compound & case & theory & remark & energy barrier to migrate 10 Å from the most stable site [eV] \\
\hline
excess Al atom in non-crystalline GeSe & charge +2, mean over cells & HSE06 on r²SCAN geometries & not checked against measurements; a learned potential made the glass; charge or spin leaves the guest in some cells; a lower path may be missing & 1.74 \\